Computed values

Within r²SCAN, InAl3Ga2N6 [Cm] is found to have a calculated band gap of 2.56 eV. Within WC, Heusler TiFe2Sn is found to have a calculated band gap of 0.00 eV. Within PBEsol, a (10-10)-oriented surface of Hf2ZrCN2 [P-3m1, No. 164] (5.6 Å thick layer) is found to have a calculated band gap of 0.00 eV. MgCdSTe [R3m, No. 160] was studied in HSE06, where its calculated band gap equals 1.58 eV.